Relaxed structures from a DFT study of an N vacancy near the interface of pseudomorphic Al0.25Ga0.75N on GaN(0001)

They can include metastable forms and reference structures, such as a clean host or a free molecule. Learned potentials proposed many of the starting structures, and made any amorphous part.

A reaction's end (Al20Ga140H2N159, charge +1), relaxed in r2SCAN:
321
Lattice="12.7344 0 0 0 11.0283 0 0 0 25.7721" pbc="T T T"
N -0.001 1.84 0.72
N 3.183 1.838 0.676
N 6.367 1.84 0.721
N 9.55 1.839 0.672
N 1.589 4.595 0.721
N 4.776 4.595 0.721
N 7.957 4.595 0.718
N 11.143 4.595 0.718
N 3.183 7.354 0.722
N 6.367 7.352 0.674
N 9.55 7.355 0.715
N 12.733 7.353 0.673
N 1.592 10.109 0.72
N 4.773 10.108 0.721
N 7.96 10.109 0.719
N 11.14 10.109 0.717
Ga 1.596 0.923 1.343
Ga 4.769 0.923 1.344
Ga 7.964 0.923 1.343
Ga 11.136 0.922 1.342
Ga 3.182 3.671 1.344
Ga 9.55 3.671 1.341
Ga 1.584 6.437 1.343
Ga 4.78 6.437 1.343
Ga 7.954 6.437 1.341
Ga 11.146 6.437 1.341
Ga 6.367 9.185 1.343
Ga 12.733 9.185 1.342
Ga 6.367 3.677 1.355
Ga 12.732 3.677 1.355
Ga 3.182 9.191 1.355
Ga 9.551 9.19 1.352
N 1.593 0.922 3.299
N 4.773 0.921 3.299
N 7.961 0.921 3.297
N 11.141 0.921 3.297
N -0.001 3.677 3.306
N 3.183 3.674 3.299
N 6.367 3.677 3.306
N 9.551 3.675 3.295
N 1.588 6.435 3.298
N 4.777 6.435 3.297
N 7.958 6.435 3.295
N 11.143 6.435 3.295
N -0.001 9.19 3.297
N 3.183 9.192 3.306
N 6.367 9.189 3.297
N 9.551 9.19 3.302
Ga 0 1.837 3.931
Ga 3.183 1.839 3.936
Ga 6.367 1.837 3.931
Ga 9.551 1.84 3.933
Ga 1.592 4.596 3.932
Ga 4.774 4.596 3.931
Ga 7.961 4.597 3.929
Ga 11.14 4.598 3.929
Ga 3.183 7.352 3.927
Ga 6.368 7.352 3.932
Ga 9.551 7.352 3.931
Ga 12.732 7.354 3.932
Ga 1.589 10.112 3.931
Ga 4.777 10.111 3.931
Ga 7.96 10.11 3.929
Ga 11.142 10.11 3.93
N 0.001 1.837 5.889
N 3.184 1.839 5.894
N 6.368 1.837 5.889
N 9.553 1.84 5.887
N 1.592 4.596 5.89
N 4.774 4.596 5.889
N 7.962 4.597 5.884
N 11.14 4.598 5.885
N 3.184 7.353 5.882
N 6.37 7.352 5.886
N 9.551 7.353 5.887
N 12.732 7.354 5.887
N 1.59 10.113 5.889
N 4.777 10.111 5.89
N 7.962 10.11 5.884
N 11.142 10.111 5.886
Ga 1.592 0.921 6.522
Ga 4.776 0.92 6.52
Ga 7.963 0.918 6.514
Ga 11.142 0.919 6.517
Ga 3.183 3.677 6.52
Ga 6.371 3.679 6.51
Ga 9.551 3.678 6.519
Ga 12.73 3.678 6.512
Ga 1.591 6.438 6.512
Ga 4.776 6.438 6.512
Ga 7.961 6.434 6.519
Ga 11.141 6.435 6.52
Ga 3.182 9.19 6.511
Ga 6.373 9.19 6.512
Ga 9.552 9.19 6.52
Ga 12.732 9.192 6.517
N 1.594 0.922 8.488
N 4.777 0.92 8.487
N 7.967 0.917 8.47
N 11.142 0.918 8.475
N 3.183 3.678 8.487
N 6.373 3.68 8.468
N 9.551 3.677 8.477
N 12.726 3.678 8.47
N 1.589 6.442 8.468
N 4.777 6.441 8.469
N 7.962 6.433 8.476
N 11.142 6.435 8.477
N 3.181 9.187 8.469
N 6.376 9.188 8.468
N 9.553 9.191 8.481
N 12.731 9.193 8.474
Ga 3.185 1.84 9.109
Ga 6.383 1.843 9.087
Ga 9.554 1.84 9.107
Ga 12.727 1.842 9.098
Ga 1.578 4.607 9.084
Ga 4.787 4.606 9.086
Ga 7.964 4.598 9.109
Ga 11.137 4.599 9.109
Ga 3.183 7.35 9.103
Ga 6.372 7.352 9.103
Ga 9.551 7.352 9.111
Ga 12.731 7.356 9.106
Ga 1.59 10.103 9.097
Ga 4.78 10.093 9.083
Ga 7.962 10.11 9.107
Ga 11.143 10.112 9.112
N 6.394 1.843 11.044
N 1.566 4.619 11.037
N 4.791 4.613 11.043
N 4.785 10.077 11.037
N 3.192 1.843 11.114
N 9.557 1.841 11.065
N 12.726 1.843 11.06
N 7.961 4.595 11.07
N 11.136 4.6 11.07
N 3.182 7.348 11.065
N 6.374 7.349 11.061
N 9.55 7.351 11.072
N 12.728 7.36 11.064
N 1.59 10.101 11.059
N 7.96 10.112 11.069
N 11.147 10.115 11.073
Ga 4.833 0.878 11.609
Ga 3.175 3.747 11.61
Ga 1.557 0.901 11.652
Ga 7.975 0.919 11.701
Ga 11.139 0.922 11.71
Ga 6.368 3.677 11.687
Ga 9.55 3.676 11.707
Ga 12.726 3.683 11.689
Ga 1.581 6.448 11.7
Ga 4.782 6.445 11.698
Ga 7.961 6.431 11.707
Ga 11.142 6.437 11.707
Ga 3.185 9.186 11.686
Ga 6.379 9.178 11.7
Ga 9.554 9.19 11.696
Ga 12.73 9.189 11.709
N 4.792 0.884 13.567
N 3.158 3.707 13.568
N 6.35 3.666 13.645
N 12.73 3.68 13.64
N 3.184 9.192 13.639
N 9.556 9.19 13.647
N 1.633 0.945 13.65
N 8 0.934 13.669
N 11.126 0.944 13.675
N 9.546 3.64 13.671
N 7.926 6.444 13.67
N 1.555 6.461 13.666
N 4.803 6.455 13.666
N 11.175 6.456 13.671
N 6.373 9.146 13.667
N 0.011 9.169 13.673
Al 3.229 1.864 13.755
Ga 6.377 1.82 14.268
Al 9.559 1.839 14.276
Ga 0.011 1.85 14.296
Ga 1.576 4.608 14.267
Ga 4.761 4.607 14.269
Ga 7.951 4.589 14.285
Ga 11.136 4.6 14.285
Al 6.369 7.346 14.271
Ga 3.178 7.356 14.282
Ga 9.549 7.351 14.286
Al 12.731 7.364 14.274
Ga 1.605 10.118 14.296
Ga 4.781 10.094 14.266
Ga 7.965 10.103 14.284
Ga 11.146 10.114 14.288
H 4.335 2.497 15.095
H 3.798 2.191 15.586
N 6.319 1.845 16.246
N 9.55 1.835 16.171
N 0.036 1.873 16.248
N 4.753 4.544 16.246
N 1.552 4.575 16.233
N 7.902 4.562 16.243
N 11.168 4.577 16.243
N 6.354 7.337 16.167
N 0 7.366 16.169
N 3.178 7.391 16.241
N 9.543 7.383 16.243
N 1.641 10.132 16.248
N 4.738 10.09 16.233
N 7.986 10.085 16.242
N 11.113 10.094 16.244
Al 9.553 9.187 16.847
Ga 7.967 0.913 16.854
Ga 11.155 0.921 16.854
Ga 1.708 0.993 16.881
Al 6.342 3.662 16.853
Ga 9.541 3.668 16.851
Al 12.723 3.673 16.851
Ga 4.766 6.433 16.856
Ga 7.948 6.426 16.851
Ga 11.146 6.441 16.851
Ga 1.575 6.454 16.854
Ga 0.008 9.209 16.854
Al 3.174 9.193 16.852
Ga 6.376 9.165 16.853
Ga 4.805 0.842 16.965
Ga 3.123 3.727 16.964
N 6.356 3.671 18.74
N 12.731 3.678 18.74
N 3.183 9.189 18.741
N 9.549 9.191 18.736
N 1.623 0.939 18.843
N 7.988 0.938 18.806
N 11.11 0.94 18.805
N 9.545 3.638 18.804
N 4.804 6.448 18.808
N 7.922 6.449 18.804
N 1.554 6.452 18.807
N 11.173 6.454 18.805
N 6.363 9.149 18.805
N 0.001 9.156 18.806
N 4.748 0.926 18.871
N 3.174 3.649 18.872
Al 3.174 1.834 19.448
Al 9.552 1.838 19.413
Ga 12.729 1.846 19.426
Ga 6.383 1.851 19.445
Ga 4.792 4.6 19.446
Ga 7.951 4.591 19.417
Ga 11.141 4.594 19.417
Al 6.367 7.348 19.416
Ga 3.178 7.356 19.424
Ga 9.548 7.359 19.415
Al 12.728 7.357 19.415
Ga 1.594 10.104 19.427
Ga 7.965 10.103 19.42
Ga 11.136 10.107 19.417
Ga 1.557 4.605 19.451
Ga 4.767 10.076 19.452
N 3.184 1.839 21.325
N 9.549 1.837 21.299
N 6.365 7.351 21.301
N 12.732 7.353 21.3
N 6.369 1.877 21.387
N 12.731 1.878 21.378
N 1.552 4.58 21.391
N 4.809 4.578 21.388
N 7.923 4.575 21.37
N 11.172 4.576 21.37
N 3.181 7.389 21.375
N 9.548 7.39 21.369
N 1.624 10.088 21.379
N 4.741 10.084 21.391
N 7.989 10.09 21.371
N 11.108 10.091 21.37
Ga 1.593 0.922 21.989
Ga 4.769 0.921 21.994
Ga 7.969 0.921 21.987
Ga 11.133 0.923 21.982
Ga 3.18 3.671 21.994
Al 6.369 3.678 21.994
Ga 9.548 3.668 21.98
Al 12.726 3.676 21.991
Ga 1.58 6.443 21.991
Ga 4.781 6.441 21.99
Ga 7.951 6.436 21.98
Ga 11.146 6.437 21.98
Al 3.178 9.187 21.993
Ga 6.37 9.178 21.99
Al 9.55 9.19 21.979
Ga 12.73 9.183 21.983
N 1.624 0.939 23.94
N 4.74 0.938 23.942
N 7.994 0.938 23.937
N 11.106 0.939 23.934
N 3.181 3.638 23.942
N 9.549 3.636 23.933
N 6.366 3.676 23.879
N 12.731 3.676 23.877
N 1.555 6.455 23.94
N 4.809 6.455 23.939
N 7.923 6.453 23.933
N 11.176 6.454 23.932
N 6.367 9.149 23.939
N 3.181 9.189 23.879
N 9.549 9.19 23.869
N 12.732 9.15 23.935
Ga 6.368 1.842 24.544
Al 9.55 1.839 24.549
Ga 12.731 1.842 24.543
Ga 1.584 4.594 24.544
Ga 4.778 4.594 24.545
Ga 7.955 4.594 24.542
Ga 11.143 4.594 24.541
Ga 3.182 7.357 24.546
Ga 9.55 7.357 24.537
Al 12.731 7.353 24.55
Ga 1.592 10.107 24.543
Ga 4.771 10.106 24.544
Ga 7.964 10.106 24.542
Ga 11.136 10.107 24.539
Al 3.182 1.838 24.552
Al 6.367 7.352 24.551

A reaction's end (Al20Ga140H2N159, charge +1), relaxed in r2SCAN:
321
Lattice="12.7344 0 0 0 11.0283 0 0 0 25.7721" pbc="T T T"
N 3.18 1.841 0.671
N 6.363 1.842 0.716
N 9.546 1.841 0.671
N 12.73 1.842 0.718
N 1.587 4.597 0.718
N 4.773 4.596 0.715
N 7.953 4.597 0.715
N 11.139 4.597 0.719
N 3.18 7.357 0.718
N 6.364 7.356 0.669
N 9.547 7.357 0.715
N 12.73 7.355 0.674
N 1.59 10.111 0.717
N 4.77 10.112 0.716
N 7.956 10.111 0.714
N 11.137 10.111 0.718
Ga 1.593 0.924 1.343
Ga 4.766 0.925 1.343
Ga 7.96 0.924 1.342
Ga 11.133 0.925 1.343
Ga 3.18 3.673 1.343
Ga 9.546 3.673 1.343
Ga 1.583 6.439 1.344
Ga 4.778 6.439 1.341
Ga 7.95 6.439 1.341
Ga 11.143 6.439 1.344
Ga 6.364 9.187 1.342
Ga 12.731 9.187 1.343
Ga 6.363 3.679 1.353
Ga 12.731 3.679 1.355
Ga 3.18 9.193 1.355
Ga 9.547 9.192 1.353
N 1.594 0.92 3.298
N 4.774 0.92 3.297
N 7.961 0.92 3.296
N 11.142 0.92 3.297
N 0.001 3.676 3.305
N 3.184 3.674 3.298
N 6.367 3.676 3.304
N 9.551 3.674 3.297
N 1.59 6.434 3.298
N 4.777 6.434 3.295
N 7.958 6.434 3.295
N 11.145 6.435 3.298
N 0.001 9.188 3.297
N 3.184 9.19 3.305
N 6.367 9.188 3.296
N 9.552 9.19 3.303
Ga 0.001 1.837 3.933
Ga 3.184 1.838 3.937
Ga 6.368 1.837 3.932
Ga 9.553 1.838 3.934
Ga 1.593 4.595 3.934
Ga 4.775 4.595 3.932
Ga 7.961 4.596 3.931
Ga 11.143 4.596 3.933
Ga 0.001 7.352 3.937
Ga 3.184 7.35 3.932
Ga 6.368 7.351 3.934
Ga 9.552 7.351 3.932
Ga 1.591 10.11 3.933
Ga 4.777 10.109 3.932
Ga 7.96 10.109 3.93
Ga 11.144 10.11 3.932
N 0.006 1.836 5.89
N 3.189 1.836 5.893
N 6.373 1.835 5.888
N 9.558 1.836 5.888
N 1.597 4.593 5.891
N 4.778 4.593 5.888
N 7.965 4.593 5.886
N 11.148 4.593 5.89
N 0.005 7.35 5.892
N 3.187 7.348 5.888
N 6.372 7.347 5.888
N 9.556 7.349 5.888
N 1.595 10.108 5.889
N 4.781 10.106 5.889
N 7.965 10.106 5.885
N 11.149 10.107 5.888
Ga 1.597 0.916 6.522
Ga 4.782 0.916 6.519
Ga 7.967 0.915 6.514
Ga 11.149 0.916 6.521
Ga 0.005 3.674 6.523
Ga 3.188 3.674 6.523
Ga 6.373 3.676 6.516
Ga 9.556 3.674 6.52
Ga 1.596 6.43 6.523
Ga 4.779 6.43 6.52
Ga 7.965 6.43 6.52
Ga 11.147 6.43 6.523
Ga 0.005 9.188 6.522
Ga 3.187 9.186 6.517
Ga 6.375 9.185 6.515
Ga 9.557 9.187 6.52
N 1.602 0.914 8.483
N 4.787 0.912 8.48
N 7.975 0.912 8.47
N 11.155 0.914 8.479
N 0.008 3.672 8.485
N 3.191 3.671 8.483
N 6.376 3.676 8.475
N 9.56 3.672 8.477
N 1.599 6.427 8.482
N 4.782 6.427 8.479
N 7.969 6.428 8.477
N 11.151 6.429 8.48
N 0.009 9.186 8.48
N 3.188 9.181 8.476
N 6.381 9.18 8.47
N 9.562 9.185 8.479
Ga 0.009 1.833 9.111
Ga 3.194 1.832 9.105
Ga 6.388 1.836 9.089
Ga 9.564 1.834 9.104
Ga 1.6 4.591 9.113
Ga 4.784 4.591 9.108
Ga 7.97 4.591 9.108
Ga 11.149 4.592 9.112
Ga 0.007 7.348 9.111
Ga 3.191 7.344 9.111
Ga 6.377 7.343 9.105
Ga 9.559 7.346 9.11
Ga 1.599 10.103 9.109
Ga 4.787 10.092 9.09
Ga 7.969 10.103 9.103
Ga 11.153 10.105 9.111
N 6.402 1.837 11.043
N 4.794 10.078 11.044
N 0.016 1.831 11.077
N 3.205 1.826 11.077
N 9.571 1.834 11.06
N 1.605 4.59 11.079
N 4.782 4.588 11.074
N 7.972 4.589 11.068
N 11.151 4.593 11.073
N 0.01 7.349 11.07
N 3.193 7.341 11.073
N 6.377 7.335 11.063
N 9.561 7.343 11.07
N 1.602 10.105 11.074
N 7.971 10.101 11.063
N 11.158 10.105 11.071
Ga 4.828 0.888 11.626
Ga 1.602 0.911 11.692
Ga 7.984 0.91 11.69
Ga 11.153 0.913 11.703
Ga 0.006 3.673 11.697
Ga 3.194 3.672 11.693
Ga 6.38 3.67 11.687
Ga 9.561 3.669 11.702
Ga 1.598 6.431 11.707
Ga 4.786 6.426 11.706
Ga 7.97 6.424 11.703
Ga 11.153 6.431 11.706
Ga 0.01 9.185 11.707
Ga 3.195 9.181 11.688
Ga 6.387 9.17 11.692
Ga 9.564 9.183 11.691
N 4.834 0.882 13.567
N 6.369 3.668 13.643
N 3.192 9.187 13.645
N 9.566 9.184 13.642
N 1.655 0.943 13.692
N 8.02 0.923 13.653
N 11.131 0.935 13.666
N 3.191 3.609 13.695
N 9.557 3.637 13.666
N 0.005 3.675 13.651
N 1.567 6.446 13.671
N 4.806 6.433 13.676
N 7.938 6.439 13.666
N 11.182 6.452 13.67
N 6.391 9.127 13.656
N 0.018 9.163 13.675
Al 3.286 1.777 14.063
Ga 6.408 1.826 14.249
Ga 0.006 1.844 14.283
Al 9.567 1.836 14.262
Ga 1.588 4.594 14.285
Ga 4.778 4.579 14.288
Ga 7.965 4.588 14.281
Ga 11.142 4.599 14.283
Ga 3.187 7.348 14.284
Al 6.377 7.331 14.265
Ga 9.556 7.348 14.281
Al 0.005 7.358 14.269
Ga 1.608 10.113 14.289
Ga 4.807 10.076 14.251
Ga 7.974 10.098 14.272
Ga 11.15 10.109 14.282
H 3.792 1.459 15.705
N 9.538 1.848 16.157
N 6.408 1.872 16.215
N 12.663 1.899 16.24
N 1.501 4.643 16.242
N 7.904 4.572 16.239
N 11.148 4.596 16.242
N 6.361 7.322 16.162
N 3.172 7.404 16.245
N 9.54 7.39 16.24
N 12.72 7.391 16.165
N 4.775 10.042 16.217
N 7.992 10.084 16.233
N 11.105 10.103 16.243
N 4.749 4.533 16.255
N 1.64 10.164 16.256
H 2.472 2.259 16.723
Ga 4.908 0.835 16.801
Ga 7.986 0.913 16.845
Al 6.35 3.666 16.846
Ga 9.531 3.676 16.848
Ga 7.951 6.426 16.85
Ga 6.391 9.145 16.844
Al 3.188 9.208 16.848
Al 9.549 9.187 16.843
Ga 11.088 0.928 16.855
Al 12.694 3.703 16.854
Ga 4.767 6.441 16.852
Ga 1.556 6.492 16.857
Ga 11.137 6.453 16.85
Ga 12.722 9.208 16.856
Ga 1.418 0.933 16.954
Ga 3.083 3.83 16.956
N 4.702 0.959 18.73
N 6.348 3.684 18.733
N 12.718 3.687 18.743
N 3.169 9.201 18.734
N 9.54 9.197 18.733
N 7.973 0.943 18.798
N 11.087 0.947 18.809
N 9.534 3.644 18.803
N 1.543 6.471 18.811
N 4.797 6.461 18.803
N 7.914 6.457 18.803
N 11.164 6.463 18.805
N 6.356 9.159 18.798
N 12.722 9.165 18.807
N 1.581 0.938 18.861
N 3.163 3.681 18.863
Al 9.528 1.847 19.418
Al 3.156 1.856 19.408
Ga 6.349 1.856 19.402
Ga 4.783 4.612 19.44
Ga 7.941 4.598 19.415
Ga 11.126 4.605 19.419
Ga 3.173 7.368 19.42
Al 6.358 7.36 19.414
Ga 9.538 7.366 19.416
Al 12.716 7.366 19.42
Ga 1.583 10.097 19.442
Ga 4.755 10.113 19.403
Ga 7.955 10.111 19.414
Ga 11.12 10.115 19.421
Ga 12.69 1.867 19.451
Ga 1.545 4.622 19.452
N 3.174 1.845 21.291
N 9.535 1.845 21.301
N 6.356 7.36 21.297
N 12.722 7.362 21.304
N 6.348 1.88 21.353
N 12.716 1.888 21.39
N 1.54 4.589 21.391
N 4.8 4.586 21.382
N 7.913 4.581 21.367
N 11.161 4.585 21.371
N 3.175 7.399 21.371
N 9.539 7.397 21.369
N 1.614 10.094 21.384
N 4.731 10.104 21.354
N 7.981 10.097 21.366
N 11.098 10.098 21.372
Ga 1.587 0.931 21.983
Ga 4.755 0.931 21.981
Ga 7.95 0.928 21.976
Ga 11.116 0.928 21.989
Ga 3.172 3.676 21.982
Al 6.357 3.68 21.981
Ga 9.537 3.676 21.982
Al 12.716 3.688 21.996
Ga 4.773 6.448 21.987
Ga 7.941 6.443 21.979
Ga 11.136 6.445 21.983
Ga 1.573 6.453 21.991
Al 3.176 9.198 21.982
Ga 6.357 9.191 21.975
Al 9.539 9.196 21.98
Ga 12.72 9.189 21.989
N 1.619 0.946 23.932
N 4.732 0.944 23.929
N 7.983 0.945 23.927
N 11.097 0.943 23.937
N 3.175 3.64 23.932
N 9.542 3.641 23.933
N 6.359 3.678 23.868
N 12.724 3.683 23.88
N 1.55 6.462 23.938
N 4.803 6.459 23.935
N 7.916 6.458 23.93
N 11.169 6.459 23.934
N 3.179 9.197 23.869
N 6.358 9.156 23.927
N 9.542 9.195 23.868
N 12.726 9.156 23.937
Al 3.176 1.843 24.549
Ga 6.359 1.847 24.54
Al 9.541 1.843 24.548
Ga 12.726 1.847 24.542
Ga 1.581 4.599 24.542
Ga 4.772 4.597 24.538
Ga 7.947 4.597 24.539
Ga 11.136 4.599 24.544
Ga 3.178 7.364 24.543
Al 6.361 7.358 24.546
Ga 9.542 7.362 24.539
Ga 1.589 10.113 24.54
Ga 4.765 10.112 24.54
Ga 7.954 10.112 24.536
Ga 11.129 10.111 24.543
Al 12.726 7.358 24.552

A reaction's end (Al20Ga140H2N159, charge +1), relaxed in r2SCAN:
321
Lattice="12.7344 0 0 0 11.0283 0 0 0 25.7721" pbc="T T T"
N 3.183 1.838 0.676
N 6.366 1.84 0.72
N 9.55 1.838 0.674
N 12.733 1.84 0.721
N 1.589 4.594 0.72
N 4.776 4.594 0.72
N 7.956 4.595 0.718
N 11.143 4.595 0.718
N -0.001 7.352 0.673
N 3.183 7.354 0.721
N 6.366 7.352 0.673
N 9.55 7.354 0.715
N 1.592 10.108 0.721
N 4.773 10.108 0.721
N 7.96 10.108 0.719
N 11.14 10.108 0.719
Ga 1.596 0.922 1.344
Ga 4.769 0.922 1.344
Ga 7.963 0.922 1.343
Ga 11.136 0.922 1.343
Ga 3.182 3.67 1.344
Ga 9.55 3.671 1.341
Ga 1.585 6.436 1.343
Ga 4.78 6.436 1.343
Ga 7.953 6.436 1.341
Ga 11.146 6.436 1.341
Ga 6.366 9.184 1.343
Ga 12.733 9.184 1.343
Ga 6.366 3.676 1.355
Ga 12.733 3.676 1.355
Ga 3.182 9.19 1.356
Ga 9.55 9.189 1.353
N 1.593 0.92 3.299
N 4.772 0.92 3.299
N 7.959 0.919 3.297
N 11.14 0.919 3.297
N 3.182 3.673 3.299
N 6.366 3.676 3.306
N 9.549 3.674 3.295
N 12.733 3.676 3.306
N 1.588 6.433 3.297
N 4.776 6.433 3.297
N 7.956 6.434 3.295
N 11.143 6.434 3.295
N -0.001 9.187 3.297
N 3.182 9.19 3.307
N 6.366 9.187 3.297
N 9.549 9.188 3.302
Ga -0.001 1.836 3.931
Ga 3.182 1.837 3.936
Ga 6.366 1.836 3.931
Ga 9.55 1.838 3.931
Ga 1.592 4.595 3.932
Ga 4.773 4.595 3.932
Ga 7.96 4.596 3.929
Ga 11.14 4.596 3.929
Ga 3.182 7.349 3.929
Ga 6.367 7.35 3.933
Ga 9.55 7.35 3.93
Ga 12.732 7.35 3.933
Ga 1.589 10.109 3.931
Ga 4.776 10.109 3.931
Ga 7.958 10.108 3.928
Ga 11.141 10.108 3.928
N -0.001 1.836 5.89
N 3.183 1.837 5.894
N 6.366 1.836 5.89
N 9.55 1.838 5.885
N 1.593 4.594 5.89
N 4.772 4.594 5.89
N 7.96 4.595 5.885
N 11.139 4.595 5.885
N 3.183 7.349 5.884
N 6.367 7.349 5.887
N 12.732 7.349 5.888
N 9.55 7.35 5.887
N 1.589 10.109 5.89
N 4.776 10.109 5.89
N 7.959 10.107 5.884
N 11.14 10.107 5.884
Ga 1.59 0.918 6.521
Ga 4.774 0.918 6.521
Ga 7.961 0.915 6.512
Ga 11.138 0.915 6.512
Ga 3.182 3.674 6.522
Ga 6.368 3.678 6.512
Ga 9.55 3.675 6.517
Ga 12.731 3.678 6.512
Ga 1.591 6.433 6.517
Ga 4.774 6.433 6.517
Ga 7.959 6.432 6.519
Ga 11.14 6.432 6.519
Ga 3.182 9.185 6.511
Ga 6.37 9.187 6.514
Ga 9.55 9.188 6.519
Ga 12.729 9.187 6.514
N 1.59 0.917 8.487
N 4.774 0.917 8.487
N 7.963 0.913 8.467
N 11.135 0.913 8.467
N 3.182 3.672 8.489
N 6.37 3.681 8.47
N 9.549 3.674 8.475
N 12.729 3.681 8.47
N 1.59 6.434 8.475
N 4.774 6.434 8.475
N 7.96 6.431 8.477
N 11.139 6.431 8.477
N 3.182 9.181 8.469
N 6.372 9.184 8.47
N 9.549 9.187 8.479
N 12.727 9.184 8.47
Ga 3.182 1.835 9.11
Ga 6.382 1.842 9.083
Ga 9.55 1.837 9.102
Ga 12.717 1.842 9.083
Ga 1.584 4.599 9.098
Ga 4.781 4.599 9.098
Ga 7.963 4.596 9.108
Ga 11.137 4.596 9.108
Ga 3.182 7.346 9.11
Ga 6.369 7.348 9.106
Ga 9.55 7.35 9.111
Ga 12.73 7.348 9.106
Ga 1.587 10.092 9.087
Ga 4.778 10.092 9.087
Ga 7.959 10.107 9.106
Ga 11.141 10.107 9.106
N 6.395 1.847 11.037
N 12.704 1.847 11.037
N 1.583 10.082 11.044
N 4.782 10.083 11.044
N 3.182 1.829 11.114
N 9.55 1.839 11.06
N 1.583 4.602 11.06
N 4.782 4.602 11.06
N 7.963 4.597 11.068
N 11.136 4.597 11.068
N 3.183 7.345 11.073
N 6.369 7.345 11.065
N 9.55 7.349 11.071
N 12.73 7.345 11.065
N 7.956 10.109 11.068
N 11.143 10.109 11.068
Ga 1.526 0.888 11.609
Ga 4.838 0.888 11.609
Ga 7.97 0.918 11.7
Ga 11.129 0.918 11.7
Ga 3.182 3.716 11.652
Ga 6.373 3.678 11.688
Ga 9.55 3.674 11.704
Ga 12.726 3.678 11.688
Ga 1.586 6.437 11.709
Ga 4.779 6.437 11.709
Ga 7.96 6.432 11.708
Ga 11.14 6.432 11.708
Ga 3.182 9.186 11.688
Ga 6.375 9.176 11.701
Ga 9.55 9.187 11.694
Ga 12.724 9.176 11.701
N 1.554 0.921 13.566
N 4.81 0.921 13.567
N 3.182 3.628 13.65
N -0.001 3.676 13.64
N 6.365 3.676 13.64
N 3.182 9.202 13.645
N 9.549 9.189 13.644
N 7.993 0.936 13.666
N 11.105 0.935 13.666
N 9.549 3.641 13.668
N 1.565 6.44 13.674
N 4.8 6.44 13.674
N 7.926 6.451 13.671
N 11.173 6.45 13.671
N 6.368 9.148 13.668
N 12.73 9.147 13.668
Al 3.182 1.787 13.752
Ga 6.379 1.843 14.267
Al 9.55 1.841 14.27
Ga 12.72 1.843 14.266
Ga 1.589 4.582 14.296
Ga 4.776 4.582 14.296
Ga 7.959 4.597 14.285
Ga 11.14 4.597 14.285
Al 0.001 7.344 14.276
Al 6.364 7.345 14.276
Ga 3.182 7.354 14.287
Ga 9.55 7.351 14.286
Ga 1.573 10.11 14.269
Ga 4.791 10.11 14.269
Ga 7.961 10.107 14.283
Ga 11.137 10.107 14.283
H 3.179 0.515 15.095
H 3.182 1.133 15.585
N 9.549 1.844 16.166
N 0.004 1.881 16.233
N 6.361 1.881 16.233
N 1.585 4.549 16.249
N 4.78 4.55 16.249
N 7.922 4.581 16.242
N 11.178 4.58 16.242
N 0.014 7.354 16.171
N 3.183 7.41 16.244
N 6.351 7.356 16.171
N 9.55 7.39 16.242
N 1.626 10.148 16.246
N 4.739 10.149 16.246
N 7.987 10.094 16.242
N 11.113 10.093 16.242
Al 9.55 9.189 16.847
Ga 7.975 0.92 16.853
Ga 11.124 0.92 16.853
Ga 3.183 3.54 16.882
Al 0.004 3.687 16.851
Al 6.361 3.687 16.851
Ga 9.55 3.678 16.853
Ga 1.601 6.425 16.854
Ga 4.764 6.426 16.854
Ga 7.949 6.442 16.851
Ga 11.15 6.442 16.851
Ga -0.001 9.185 16.855
Al 3.182 9.213 16.853
Ga 6.366 9.187 16.855
Ga 1.516 0.936 16.966
Ga 4.846 0.938 16.965
N -0.001 3.677 18.74
N 6.366 3.677 18.74
N 3.182 9.197 18.741
N 9.55 9.195 18.736
N 7.99 0.942 18.805
N 11.11 0.942 18.805
N 3.182 3.64 18.843
N 9.55 3.641 18.806
N 1.559 6.452 18.806
N 4.806 6.452 18.806
N 7.924 6.456 18.804
N 11.175 6.456 18.804
N 0.001 9.155 18.806
N 6.363 9.155 18.806
N 1.611 0.938 18.872
N 4.754 0.938 18.872
Al 3.183 1.848 19.449
Al 9.55 1.843 19.416
Ga 1.584 4.596 19.427
Ga 4.781 4.596 19.427
Ga 7.954 4.598 19.418
Ga 11.145 4.598 19.418
Al -0.001 7.351 19.414
Ga 3.183 7.357 19.419
Al 6.366 7.352 19.414
Ga 9.55 7.362 19.416
Ga 1.595 10.088 19.446
Ga 4.77 10.088 19.446
Ga 7.965 10.107 19.42
Ga 11.135 10.107 19.42
Ga 6.389 1.862 19.451
Ga 12.71 1.862 19.451
N 3.183 1.837 21.326
N 9.55 1.839 21.301
N -0.001 7.354 21.3
N 6.366 7.354 21.3
N 6.371 1.88 21.39
N 12.729 1.88 21.391
N 1.555 4.578 21.379
N 4.809 4.578 21.379
N 7.925 4.578 21.371
N 11.174 4.578 21.371
N 3.183 7.392 21.372
N 9.55 7.392 21.369
N 1.623 10.088 21.388
N 4.741 10.088 21.388
N 7.99 10.092 21.372
N 11.109 10.092 21.372
Ga 1.595 0.923 21.994
Ga 4.77 0.923 21.994
Ga 7.969 0.923 21.99
Ga 11.13 0.922 21.99
Ga 3.182 3.674 21.989
Al 6.368 3.683 21.991
Ga 9.55 3.671 21.982
Al 12.731 3.683 21.991
Ga 1.583 6.439 21.984
Ga 4.782 6.439 21.984
Ga 7.952 6.439 21.98
Ga 11.148 6.439 21.98
Al 3.182 9.187 21.995
Ga 6.37 9.18 21.988
Al 9.55 9.191 21.98
Ga 12.729 9.18 21.988
N 1.624 0.939 23.942
N 4.741 0.939 23.942
N 7.994 0.939 23.939
N 11.105 0.939 23.939
N 3.182 3.638 23.94
N 9.549 3.636 23.934
N 6.367 3.678 23.877
N 12.732 3.678 23.877
N 1.556 6.455 23.936
N 4.809 6.455 23.936
N 7.923 6.454 23.932
N 11.176 6.454 23.932
N 3.182 9.19 23.88
N 6.367 9.15 23.938
N 9.549 9.191 23.869
N 12.732 9.15 23.938
Ga 6.367 1.844 24.544
Ga 12.732 1.844 24.544
Ga 1.587 4.595 24.543
Ga 4.778 4.595 24.543
Ga 7.955 4.595 24.541
Ga 11.144 4.595 24.541
Ga 3.183 7.356 24.544
Al 6.367 7.352 24.549
Ga 9.55 7.357 24.537
Al 12.732 7.352 24.549
Ga 1.593 10.107 24.545
Ga 4.771 10.106 24.545
Ga 7.963 10.107 24.542
Ga 11.136 10.107 24.542
Al 3.183 1.839 24.552
Al 9.55 1.84 24.551
